{"compound": "O-covered Ir(111) (0.25 ML, fcc sites, 2×2)", "system": "I atom (bonded to 3 Ir of the surface) of reacted HfI4 (split into HfI3 (on Ir and O) and I (on Ir)), areal coverage of 0.98 per square nanometer", "method": "PBEsol ΔSCF on r2SCAN+rVV10 geometries", "remark": "its lab check passed, but had no case like this; other products may be lower", "core-level I 3d5/2 binding energy (from the Fermi level, calibrated to one measured line) [eV]": 619.83}
{"compound": "monoclinic HfO₂(1̄11) hydroxylated to 2.3 bridged and 2.3 terminal OH groups/nm²", "system": "I atom (bonded to Hf) of intact adsorbed HfI4, areal coverage of 0.76 per square nanometer", "method": "r2SCAN ΔSCF on r2SCAN+rVV10 geometries", "remark": "its lab check passed, but had no case like this; at best metastable, as a reacted form is lower; a bond of the surface opens", "core-level I 3d5/2 binding energy (from the vacuum level of the adsorbate-free surface, calibrated to one measured line) [eV]": 624.76}
{"compound": "CoSi₂(111) (bare, Si-Co-Si termination)", "system": "I atom (bonded to Co and Si of the surface) of reacted HI (split into I (on Co and Si) and H (on Co)), areal coverage of 0.91 per square nanometer", "method": "RPBE ΔSCF on r2SCAN+rVV10 geometries", "remark": "its lab check passed, but had no case like this; other products may be lower", "core-level I 3d5/2 binding energy (from the Fermi level, calibrated to one measured line) [eV]": 619.39}
{"compound": "bare Ru(0001)", "system": "I atom (bonded to H, and to Ru of the surface) of intact adsorbed HI, coverage 0.99 per nm²", "method": "r2SCAN ΔSCF on r2SCAN+rVV10 geometries", "remark": "its lab check passed, but had no case like this; at best metastable, as a reacted form is lower", "core-level I 3d5/2 binding energy (from the Fermi level, calibrated to one measured line) [eV]": 620.73}
{"compound": "amorphous SiO2 with 4.1 Si-CH3 per nm²", "system": "I atom (bonded to Hf; one of 4 alike) of intact adsorbed HfI4, coverage 0.69 per nm²", "method": "HSE06 ΔSCF on r2SCAN+rVV10 geometries", "remark": "its lab check passed, but had no case like this; one small patch, and a learned potential made the glass; at best metastable, as a reacted form is lower", "core-level I 3d5/2 binding energy (from the vacuum level of the adsorbate-free surface, calibrated to one measured line) [eV]": 623.82}
{"compound": "clean (0001)-oriented α-Al₂O₃ surface", "system": "I atom (in I3Si; bonded to Si, and to Al of the surface; one of 2 alike) of reacted SiI4 (split into I3Si (on Al and O) and I (on Al)), areal coverage of 0.73 per square nanometer", "method": "PBEsol ΔSCF on r2SCAN+rVV10 geometries", "remark": "its lab check passed, but had no case like this; other products may be lower", "core-level I 3d5/2 binding energy (from the vacuum level of the adsorbate-free surface, calibrated to one measured line) [eV]": 625.94}
{"compound": "gaseous tantalum pentaiodide (TaI5)", "system": "I atom (bonded to Ta; I-Ta 2.65 Å; one of 3 alike), isolated molecular species", "method": "PBEsol ΔSCF on r2SCAN+rVV10 geometries", "remark": "its lab check passed, but lacked some of these elements", "core-level I 3d5/2 binding energy (from the vacuum level, calibrated to one measured line) [eV]": 626.17, "core-level I 3d5/2 binding-energy shift (relative to I bonded to H in gaseous HI) [eV]": -1.39}
{"compound": "O-covered Mo(110) (0.50 ML, threefold sites, 2×1)", "system": "I atom (bonded to Si) of intact adsorbed SiH2I2, areal coverage of 0.89 per square nanometer", "method": "RPBE ΔSCF on r2SCAN+rVV10 geometries", "remark": "its lab check passed, but had no case like this; at best metastable, as a reacted form is lower", "core-level I 3d5/2 binding energy (from the Fermi level, calibrated to one measured line) [eV]": 620.49}